r²SCAN+rVV10 run on tetragonal Ta4N5(001) grown on cubic calcium oxide (100) (remark: this method failed a lab check: work of separation) finished: work per unit area to separate the interface into two free surfaces = 1.41 J/m2